{"formula": "YMn2PN", "sg": "#63", "xc": "DFT (r2SCAN)", "nearest neighbours (Mn–N) [Å]": 1.89, "nearest neighbours (Mn–P) [Å]": 2.39, "nearest neighbours (Y–N) [Å]": 2.53}
{"formula": "Tl5Os2Br12", "sg": "#2", "xc": "r²SCAN+rVV10", "nearest neighbours (Os–Os) [Å]": 2.23, "nearest neighbours (Os–Br) [Å]": 2.44, "nearest neighbours (Tl–Br) [Å]": 3.09}
{"formula": "CsTl2NpBr6", "sg": "#14", "xc": "r²SCAN+U", "nearest neighbours (Np–Br) [Å]": 2.90, "nearest neighbours (Tl–Br) [Å]": 3.26, "nearest neighbours (Cs–Br) [Å]": 3.50}
{"formula": "K2ReBrCl6", "sg": "P1", "xc": "r²SCAN+rVV10", "nearest neighbours (Re–Cl) [Å]": 2.29, "nearest neighbours (K–Cl) [Å]": 3.08, "nearest neighbours (Br–Cl) [Å]": 3.09}
{"formula": "CdCrPuO6", "sg": "P-31c", "xc": "r²SCAN+U", "nearest neighbours (Cr–O) [Å]": 1.97, "nearest neighbours (Pu–O) [Å]": 2.02, "nearest neighbours (Cd–O) [Å]": 2.30}
{"formula": "Cs2SrYbAs2", "sg": "P-4m2", "xc": "r²SCAN+rVV10", "nearest neighbours (Sr–As) [Å]": 3.03, "nearest neighbours (Yb–As) [Å]": 3.03, "nearest neighbours (Cs–As) [Å]": 3.64}
{"formula": "FeCo6", "sg": "#148", "xc": "DFT (r2SCAN)", "nearest neighbours (Co–Co) [Å]": 2.42, "nearest neighbours (Fe–Co) [Å]": 2.43}
{"formula": "La7Rh4Ir", "sg": "#8", "xc": "DFT (r2SCAN)", "nearest neighbours (La–Rh) [Å]": 2.86, "nearest neighbours (La–Ir) [Å]": 2.87}
{"formula": "BaSr14La", "sg": "#123", "xc": "DFT (r2SCAN)", "nearest neighbours (Sr–La) [Å]": 4.09, "nearest neighbours (Sr–Sr) [Å]": 4.10, "nearest neighbours (Ba–Sr) [Å]": 4.23}
{"formula": "Ti8InBi2", "sg": "#12", "xc": "DFT (r2SCAN)", "nearest neighbours (Ti–Ti) [Å]": 2.78, "nearest neighbours (Ti–In) [Å]": 2.84, "nearest neighbours (Ti–Bi) [Å]": 2.85}
{"formula": "Co2TiSn", "sg": "#194", "xc": "DFT (r2SCAN)", "nearest neighbours (Co–Co) [Å]": 2.26, "nearest neighbours (Co–Ti) [Å]": 2.55, "nearest neighbours (Co–Sn) [Å]": 2.62}
{"formula": "Cm2SnS5", "sg": "Pbam", "xc": "DFT (r2SCAN)", "nearest neighbours (Sn–S) [Å]": 2.57, "nearest neighbours (Cm–S) [Å]": 2.78}
{"formula": "KFePdO4", "sg": "#10", "xc": "r²SCAN+U", "nearest neighbours (Pd–O) [Å]": 2.02, "nearest neighbours (Fe–O) [Å]": 2.04, "nearest neighbours (K–O) [Å]": 2.72}
{"formula": "Mg6PdPt5", "sg": "#65", "xc": "DFT (r2SCAN)", "nearest neighbours (Mg–Pd) [Å]": 2.73, "nearest neighbours (Mg–Pt) [Å]": 2.73}
{"formula": "KTe2F9", "sg": "#2", "xc": "r²SCAN+rVV10", "nearest neighbours (Te–F) [Å]": 1.88, "nearest neighbours (K–F) [Å]": 2.67}
{"formula": "BaFeAm2S5", "sg": "#140", "xc": "DFT (r2SCAN)", "nearest neighbours (Fe–S) [Å]": 2.24, "nearest neighbours (Am–S) [Å]": 2.78, "nearest neighbours (Ba–S) [Å]": 3.34}
{"formula": "KNaTiS3", "sg": "#63", "xc": "r²SCAN+rVV10", "nearest neighbours (Ti–S) [Å]": 2.21, "nearest neighbours (Na–S) [Å]": 2.66, "nearest neighbours (K–S) [Å]": 3.31}
{"formula": "Nb3VRu4", "sg": "#123", "xc": "DFT (r2SCAN)", "nearest neighbours (V–Ru) [Å]": 2.56, "nearest neighbours (Nb–Ru) [Å]": 2.66}
{"formula": "LaFe2Ga2C", "sg": "#123", "xc": "DFT (r2SCAN)", "nearest neighbours (Fe–C) [Å]": 2.01, "nearest neighbours (Fe–Ga) [Å]": 2.50, "nearest neighbours (La–C) [Å]": 2.82}
{"formula": "double perovskite Cs2BiCuBr6", "xc": "r²SCAN+rVV10", "nearest neighbours (Cu–Br) [Å]": 2.62, "nearest neighbours (Bi–Br) [Å]": 2.86, "nearest neighbours (Cs–Br) [Å]": 3.87}
{"formula": "YFeGe3", "sg": "#65", "xc": "DFT (r2SCAN)", "nearest neighbours (Fe–Ge) [Å]": 2.32, "nearest neighbours (Y–Ge) [Å]": 3.10}
{"formula": "BaGdCuFeO5", "sg": "#99", "xc": "r²SCAN+U", "nearest neighbours (Fe–O) [Å]": 1.85, "nearest neighbours (Cu–O) [Å]": 1.95, "nearest neighbours (Gd–O) [Å]": 2.40, "nearest neighbours (Ba–O) [Å]": 2.77}
{"formula": "Na4PuO5", "sg": "#87", "xc": "r²SCAN+U", "nearest neighbours (Pu–O) [Å]": 2.00, "nearest neighbours (Na–O) [Å]": 2.33}
{"formula": "KCeB12", "sg": "Fm-3m", "xc": "DFT (r2SCAN)", "nearest neighbours (B–B) [Å]": 1.68, "nearest neighbours (Ce–B) [Å]": 3.06, "nearest neighbours (K–B) [Å]": 3.06}
{"formula": "C7H6ClFO3S", "sg": "P21/c", "xc": "r²SCAN+rVV10", "nearest neighbours (C–H) [Å]": 1.08, "nearest neighbours (C–F) [Å]": 1.35, "nearest neighbours (C–C) [Å]": 1.38, "nearest neighbours (C–O) [Å]": 1.39, "nearest neighbours (O–S) [Å]": 1.43, "nearest neighbours (C–Cl) [Å]": 1.72}
{"formula": "Y3IrAl3SnSi", "sg": "#174", "xc": "DFT (r2SCAN)", "nearest neighbours (Ir–Al) [Å]": 2.66, "nearest neighbours (Al–Si) [Å]": 2.78, "nearest neighbours (Al–Sn) [Å]": 2.86, "nearest neighbours (Y–Ir) [Å]": 2.89}
{"formula": "Zr3SnO4F6", "sg": "#225", "xc": "DFT (r2SCAN)", "nearest neighbours (Zr–O) [Å]": 2.15, "nearest neighbours (Zr–F) [Å]": 2.17, "nearest neighbours (Sn–O) [Å]": 2.52}
{"formula": "C12H12HoNaO12", "sg": "#20", "xc": "r²SCAN+rVV10", "nearest neighbours (H–O) [Å]": 0.97, "nearest neighbours (H–C) [Å]": 1.08, "nearest neighbours (C–O) [Å]": 1.25, "nearest neighbours (C–C) [Å]": 1.38, "nearest neighbours (Ho–O) [Å]": 2.26, "nearest neighbours (Na–O) [Å]": 2.31}
{"formula": "ScPd6As", "sg": "#123", "xc": "DFT (r2SCAN)", "nearest neighbours (Pd–As) [Å]": 2.77, "nearest neighbours (Pd–Pd) [Å]": 2.77, "nearest neighbours (Sc–Pd) [Å]": 2.79}
{"formula": "LaZrSb", "sg": "#139", "xc": "r²SCAN+rVV10", "nearest neighbours (Zr–Sb) [Å]": 3.05, "nearest neighbours (La–Sb) [Å]": 3.25}
{"formula": "CaHf8S16", "sg": "#164", "xc": "r²SCAN+rVV10", "nearest neighbours (Hf–S) [Å]": 2.50, "nearest neighbours (Ca–S) [Å]": 2.81}
{"formula": "La2Cu3InGa4", "sg": "#115", "xc": "DFT (r2SCAN)", "nearest neighbours (Cu–Ga) [Å]": 2.41, "nearest neighbours (In–Ga) [Å]": 2.67, "nearest neighbours (La–Ga) [Å]": 3.25}